DFT results

DD-PBE0 on HSE06 geometries gives a Cu interstitial defect (Cuᵢ) in α-aluminum(III) oxide (charge +2, spin 1/2, about Ci symmetry, nucleus: O with 4 Al at 1.89 to 2.08 Å and 1 Cu at 2.06 Å, 2.06 Å from the atom with the most spin, mean of 2 alike) an isotropic hyperfine parameter a for ¹⁷O of 4.17 MHz, an A_dip(¹⁷O) (A∥ = A_iso + 2A_dip) of -0.63 MHz, an oxygen-17 quadrupole coupling constant (QCC) of 2.05 MHz and a Voronoi spin population of the atom of -0.005 electrons.
r²SCAN ΔSCF on r²SCAN+rVV10 geometries predicts that a C atom (in CHNO; bonded to O and N, and to O of the surface) of reacted HNCO (turned into CH2NO2 (with OH from the slab, on Si)) on (101) face of alpha-cristobalite SiO₂ carrying 4.9 hydroxyls per square nanometre as single silanols (at a coverage of 0.61/nm²) (remark: not checked against measurements; other products may be lower) has a C 1s CLS vs. gaseous HNCO (C site bonded to O and N) of -0.31 eV, an initial-state part of the C 1s shift (relative to C bonded to O and N in gaseous HNCO) of 1.33 eV and a final-state (screening) part of the C 1s shift (relative to C bonded to O and N in gaseous HNCO) of -1.64 eV.